Formula & System & Functional & Remark & ²⁹Si isotropic hf coupling (A_xx + A_yy + A_zz)/3 [MHz] & Axial spin-dipolar term b of the ²⁹Si A-tensor (A∥ = a_iso + 2b) [MHz] \\
\hline
silicon & Ge_i defect, charge +1, spin 1/2, about C3v symmetry, nucleus: Si with 4 Si at 2.35 to 2.38 Å, 5.09 Å from the atom with the most spin & DD-PBE0 on HSE06 geometries & this charge is never the stable one; probably depends on the cell's size; rough, as it's sensitive to the k-mesh; the isotropic part lacks core polarization & -17.9 & -3.01 \\